Crystal; Symmetry; Case; Functional; Remark; Result
cubic RuSi; Pm-3m; Si monovacancy; r2SCAN + transition-state theory with r2SCAN vibrations; this method missed its lab check on diffusion in compounds; log10 of the defect's own diffusion coefficient in cm²/s at 300 °C -18.4
MoF6/m-WO3(001) (clean surface); -; coverage 0.92 per nm², intact; r2SCAN+rVV10; not checked against measurements; adsorption energy (negative if bound) -0.70 eV
sinoite (Si2N2O); -; substitutional B on the Si site neighboring H in an interstitial position, charge +1, spin 1/2, about C1 symmetry, nucleus: Si with 1 O at 1.61 Å and 3 N at 1.70 to 1.82 Å, 1.82 Å from the atom with the most spin; r2SCAN on HSE06 geometries; the isotropic part lacks core polarization; "isotropic ²⁹Si hyperfine coupling a 23.2 MHz; axial ²⁹Si hyperfine coupling b (A∥ = a + 2b) 0.40 MHz"
cubic Sc2O3; Ia-3; F on O's site next to interstitial H, in its lowest form at each charge; DFT-HSE06; not checked against measurements; "change in formation energy at a hydrostatic volume change of -1.5% (charge 0) 74 meV; change in formation energy at a hydrostatic volume change of +1.5% (charge 0) -75 meV; change in formation energy at -2% biaxial strain in the (001) plane in the most favourable orientation (charge 0) 107 meV; change in formation energy at +2% biaxial strain in the (001) plane in the most favourable orientation (charge 0) -117 meV; change in formation energy at -1% strain under uniaxial stress along [110] in the most favourable orientation (charge 0) 4 meV; change in formation energy at +1% strain under uniaxial stress along [110] in the most favourable orientation (charge 0) -38 meV"
single chromium atom on free-standing graphene with a divacancy whose 4 rim carbons each carry one H; -; -; r2SCAN+rVV10; this method missed its lab check; "energy relative to the free atom (at the transition state for passing through) -0.19 eV; energy relative to bulk Cr (at the transition state for passing through) 3.56 eV; energy relative to an adatom on the pristine sheet (at the transition state for passing through) 0.23 eV"
dissociative attachment process e + CF2I → I⁻ + CF2 in the gas phase; -; -; PBE0-D3(BJ)//ωB97X-D3(BJ); not checked against measurements; thermochemical threshold energy at 0 K -1.87 eV
amorphous HfO2 with 6.7×10¹⁴ OH/cm²; -; "reaction Hf(NMe2)4 → HfC8H24N4(H)* (in which the surface's O-H bond parts, with what it took from the surface in brackets; Hf(NMe2)4 = tetrakis(dimethylamido)hafnium) at a full inhibitor layer of trimethoxy(propyl)silane (bound by Si(nPr)(OMe)3 + H* → SiC5H13O2* + CH4O; 2.5 per nm²), 1.19 nm² cell"; r2SCAN+rVV10; "not checked against measurements; an unconfirmed saddle; one patch of a glass that a learned potential made"; "transition-state energy (relative to the separated reactants) 0.32 eV; activation barrier (from the adsorbed state) 1.01 eV; shift of the transition-state energy by the inhibitor (inhibited less uninhibited surface, each at its best site) 2.77 eV"
InP(110) slab, initially bare, with Cl surface coverage of 12.2 atoms per square nanometre; -; 1.47 nm² cell; r2SCAN+rVV10; a rebuilt layer, which a real surface needn't reach; "mean Bader charge before the modification (surface In bonded to 1 Cl of the added atoms) 0.93 e; mean Bader charge after the modification (surface In bonded to 1 Cl of the added atoms) 1.11 e; mean length of the intact back bonds to P before the modification (surface In bonded to 1 Cl of the added atoms) 2.563 Å; mean length of the intact back bonds to P after the modification (surface In bonded to 1 Cl of the added atoms) 2.522 Å"
(10-14) surface of NiCl2 with one extra NiCl2 unit; -; reaction Ni(PMe3)2* + 2 Cl* → NiCl2(PMe3)2(g) at the added Ni atom (originally bonded to 4 Cl), 1.44 nm² cell; r2SCAN+rVV10; "not checked against measurements; another spin state is close in energy"; desorption energy of the etch product 1.81 eV
aqueous Si-Si bond oxidation reaction Si(SiH3)2(OH)-SiH3 + H2SO5 (cluster model of silicon); -; 3 further explicit waters, etchant at 1 mol/L, its parts already together, multistep oxidation; ωB97M-V/SMD//B3LYP-D4; this method missed its lab check; "electronic energy of the reactant complex relative to the separated reactants -38.3 kJ/mol; electronic energy of the first transition state relative to the separated reactants (Si-O forms and H transfer) 31.0 kJ/mol; electronic energy of the intermediate relative to the separated reactants (adduct) 28.1 kJ/mol; electronic energy of the second transition state relative to the separated reactants (Si-O forms, Si-Si breaks, O-O breaks and H transfer) 34.7 kJ/mol; electronic energy of the product complex relative to the separated reactants -574.3 kJ/mol"
InGaZnO4 in the amorphous state; -; "O atom (neighbours Ga at 2.00 Å (which has 4 O), Zn at 2.08 Å (4 O), In at 2.09 Å (4 O), Zn at 2.14 Å (4 O); 3.72 Å from the defect) at interstitial H (charge -1; as H on metal; nearest metals Zn at 1.6 Å, Ga at 1.9 Å, Zn at 2.7 Å, Zn at 3.0 Å and Zn at 3.6 Å)"; HSE06 on r2SCAN geometries; "such values missed their lab check; a learned potential made the glass; usually not the lowest form at this charge"; "quadrupole coupling C_Q of ¹⁷O -3.04 MHz; field-gradient asymmetry η 0.67"
adsorbed SiCl4 on silicon-terminated MoSi2(10-11) (hexagonal polymorph); -; -; rev-vdW-DF2; -; "zero-point energy change on adsorption 0.02 eV; net Bader charge on the adsorbate -0.04 e; work function change on adsorption (one adsorbate per 1.07 nm²) -0.13 eV; highest harmonic wavenumber of the adsorbate 595 cm-1"
a-Al2O3 with OH coverage of 7.2 nm⁻²; -; Si atom (bonded to 2 H and I, and to O of the surface) of intact adsorbed SiH2I2, coverage 0.90 per nm²; PBEsol ΔSCF on r2SCAN+rVV10 geometries; "its lab check passed, but had no case like this; one small patch, and a learned potential made the glass; the surface is metastable, as it has a lower form; partly dissociated, with a bond stretched by over 18%; a bond of the surface opens"; core-level Si 2p3/2 binding energy (from the vacuum level of the adsorbate-free surface, calibrated to one measured line) 107.02 eV
gas-phase reaction SiPh(OMe)3 + H2O → Si(OH)(OMe)3 + C6H6; -; -; transition-state theory on PBE0-D3(BJ); "not checked against measurements; the barrier from the reactants' complex may be much higher"; "log10 of the rate per molecule in s⁻¹ under 100 Pa of the co-reactant (200 °C) -14.4; log10 of the rate per molecule in s⁻¹ under 100 Pa of the co-reactant (300 °C) -11.6; log10 of the rate per molecule in s⁻¹ under 100 Pa of the co-reactant (400 °C) -9.6"
(100)-oriented monoclinic CuAl surface; C2/m; outer planes as cut: AlCu/Cu/Al/Al at depths of 0.0/1.1/1.2/1.5 Å, axes: 12.1 × 4.1 × 6.9 Å; r2SCAN+rVV10//rev-vdW-DF2; not checked against measurements; work function 4.40 eV
SiC; P63mc; 4H polytype, in tension along [0001], other stresses relaxed; DFT-PBEsol; not checked against measurements; engineering tensile strain at the peak stress 15 %